First-principles data

HfNbAlC (space group P-3m1) by PBE => average volume per atom 15.7 Å³ per atom
Mg5ZnO6 (space group P31m), +2% (10-10) biaxial strain by PET-MAD-S 1.6 (machine-learned potential) => average volume per atom 12.0 Å³ per atom